First-principles data

compound, space group, system, method, result, experimental value
TiP-type ZrAs, P63/mmc, "+2% biaxial strain in the (0001) plane, other dimensions held", PET-MAD-S 1.6 (machine-learned potential), strain-induced change in total energy 11.61 meV/atom; average of the two in-plane principal stresses (tension taken as positive) 4.391 GPa, -
aluminum nitride, -, +1% biaxial strain in the (0001) plane, GW (G0W0@PBE), computed VBM–CBM gap 5.72 eV, "unstrained AlN (wurtzite, P63mc): band gap = 6.2 eV (300 K, direct)"
wurtzite GaSb, P63mc, -, DFT (PBE), volume per atom 30.0 Å3/atom, -
full-Heusler HfNi2Sn, Fm-3m, -, r2SCAN meta-GGA, computed VBM–CBM gap 0.00 eV, "band gap = 0 eV (Heusler, a metal, no gap)"